Computed values

[r2SCAN+U] Sr3CuFe2O8 in Pmm2: magnetization M = 0.00 μB per atom
[r2SCAN] tetragonal intermetallic Ti2VFe3 in P4/mmm: magnetization M = 0.30 μB per atom